Calculated properties

1. cubic HfCoNiAl [F4̄3m, #216]: r²SCAN density of states at the Fermi energy 0.20 per eV per atom
2. trigonal LaMgPd₂Ga₂ [P3̄m1, #164]: r²SCAN density of states at the Fermi energy 0.47 per eV per atom
3. 1T-palladium diselenide: r2SCAN+rVV10 density of states at the Fermi energy 0.39 per eV per atom
4. Ba2Pd4InGa3 [P-4m2]: r²SCAN density of states at the Fermi energy 0.54 per eV per atom